[DD-r2SCAN] sapphire (alumina), F dopant on an O site paired with a Hf dopant on an Al site, lowest-energy configuration for each charge state (remark: not checked against measurements): lowest eigenvalue of the elastic dipole tensor in charge state 0 (positive for lattice expansion) = 22.9 eV, median of the three elastic dipole tensor eigenvalues for the defect with charge 0 (positive when the crystal tends to expand) = 33.2 eV, largest principal value of the elastic dipole tensor in charge state 0 (positive for lattice expansion) = 36.2 eV
[DD-r2SCAN] monoclinic hafnium oxide (space group P2₁/c), C dopant on an O site paired with a Sc dopant on a Hf site, lowest-energy configuration for each charge state (remark: the spin is unsure; the supercell may bias an open shell's anisotropy; not checked against measurements): lowest of the three principal elastic dipole components, charge +1, Fermi level pinned to the VBM (positive = lattice dilation) = -4.1 eV, intermediate principal double-force moment of the defect (elastic dipole, positive = expansive), charge +1, Fermi level at the top of the valence band = -1.1 eV, elastic dipole tensor, max. principal value (q = +1, E_F at VBM, > 0 for expansion) = 2.5 eV
[DFT-HSE06] 4H-SiC (space group P63mc), Sc on Si's site next to interstitial C, in its lowest form at each charge (remark: not checked against measurements): lowest eigenvalue of the elastic dipole tensor in charge state 0 (positive for lattice expansion) = 10.4 eV, median of the three elastic dipole tensor eigenvalues for the defect with charge 0 (positive when the crystal tends to expand) = 29.1 eV, largest principal value of the elastic dipole tensor in charge state 0 (positive for lattice expansion) = 45.2 eV
[DFT-r2SCAN] wurtzite AlN (space group P63mc), Sc on Al's site next to a vacancy of Al, in its lowest form at each charge (remark: not checked against measurements): lowest of the three principal elastic dipole components, charge -2, Fermi level pinned to the VBM (positive = lattice dilation) = -6.3 eV, intermediate principal double-force moment of the defect (elastic dipole, positive = expansive), charge -2, Fermi level at the top of the valence band = 25.6 eV, elastic dipole tensor, max. principal value (q = -2, E_F at VBM, > 0 for expansion) = 27.3 eV
[DFT-r2SCAN] HfSiO4 (space group I41/amd), S on O's site next to a vacancy of O, in the lowest form on its migration path (remark: not checked against measurements): lowest eigenvalue of the elastic dipole tensor in charge state 0 (positive for lattice expansion) = 1.2 eV, median of the three elastic dipole tensor eigenvalues for the defect with charge 0 (positive when the crystal tends to expand) = 6.3 eV, largest principal value of the elastic dipole tensor in charge state 0 (positive for lattice expansion) = 24.1 eV